{"compound": "AlGa3Te3Se", "space_group": "Cm", "system": "+1% biaxial strain in the (001) plane, other dimensions held", "method": "HSE06+D3", "avg. NN distance rNN [angstrom]": 2.546, "minimum first-shell coordination distance d_min of Ga [angstrom]": 2.446, "longest Ga bond length in the first coordination shell [angstrom]": 2.658}
{"compound": "rhombohedral ScRh4In3", "space_group": "R-3m", "system": "under +2.25% shear between [1-100] and [0001]", "method": "DFT (r2SCAN)", "avg. NN distance rNN [angstrom]": 2.749, "minimum first-shell coordination distance d_min of In [angstrom]": 2.737, "longest In bond length in the first coordination shell [angstrom]": 2.812}
{"compound": "NiZn7", "space_group": "Fm-3m", "system": "-3.6% biaxial strain in the (111) plane, other dimensions held", "method": "DFT (r2SCAN)", "avg. NN distance rNN [angstrom]": 2.561, "minimum first-shell coordination distance d_min of Ni [angstrom]": 2.561, "longest Ni bond length in the first coordination shell [angstrom]": 2.625}
{"compound": "Pb5GeO8", "space_group": "P-1", "system": "+2% biaxial strain in the (001) plane, other dimensions held", "method": "r2SCAN+rVV10", "avg. NN distance rNN [angstrom]": 2.051, "minimum first-shell coordination distance d_min of Pb [angstrom]": 2.109, "longest Pb bond length in the first coordination shell [angstrom]": 2.488}
{"compound": "monoclinic Cd4HfGeO8", "space_group": "C2/m", "system": "in the Zn4HfGeO8 lattice", "method": "DFT (r2SCAN)", "avg. NN distance rNN [angstrom]": 1.936, "mean distance between the Cd site and its first-shell neighbors [angstrom]": 2.108}
{"compound": "Co5Pd2Ni5", "space_group": "C2/m", "system": "-3% biaxial strain in the (010) plane, other dimensions held", "method": "DFT (r2SCAN)", "avg. NN distance rNN [angstrom]": 2.373, "minimum first-shell coordination distance d_min of Ni [angstrom]": 2.335, "longest Ni bond length in the first coordination shell [angstrom]": 2.594}
{"compound": "trigonal VHf3S4Te4", "space_group": "P3m1", "system": "under +3.6% shear between [11-20] and [0001]", "method": "r2SCAN+rVV10", "remark": "doubtful: the cells may differ in a second way, such as a distortion that only some of them made, so their differences needn't come from the stated change", "avg. NN distance rNN [angstrom]": 2.638}
{"compound": "tetragonal Ti4AgAl5", "space_group": "P4/mmm", "system": "uniaxially strained by +2.4% along [001], zero transverse strain", "method": "DFT (r2SCAN)", "avg. NN distance rNN [angstrom]": 2.831, "minimum first-shell coordination distance d_min of Ag [angstrom]": 2.837, "longest Ag bond length in the first coordination shell [angstrom]": 2.882}
{"compound": "tetragonal ordered In0.8Ga0.2Sb", "space_group": "I-4", "system": "under +4.5% shear between [001] and [100]", "method": "DFT (PBEsol)", "avg. NN distance rNN [angstrom]": 2.731, "minimum first-shell coordination distance d_min of In [angstrom]": 2.800, "longest In bond length in the first coordination shell [angstrom]": 2.844}
{"compound": "trigonal GeSi5", "space_group": "P3m1", "system": "uniaxially strained by +2.4% along [11-20], zero transverse strain", "method": "DFT (r2SCAN)", "avg. NN distance rNN [angstrom]": 2.375, "minimum first-shell coordination distance d_min of Si [angstrom]": 2.369, "longest Si bond length in the first coordination shell [angstrom]": 2.424}
{"compound": "cubic MnPd2Sb", "space_group": "Fm-3m", "system": "in the MnNi2Sb lattice", "method": "DFT (PBEsol)", "avg. NN distance rNN [angstrom]": 2.585, "mean Pd-site bond distance (CN = 8) [angstrom]": 2.585}
{"compound": "tetragonal Ag3AlS4", "space_group": "I-42m", "system": "in the Cu3AlS4 lattice", "method": "DFT (r2SCAN)", "avg. NN distance rNN [angstrom]": 2.199, "mean Ag-site bond distance (CN = 4) [angstrom]": 2.312}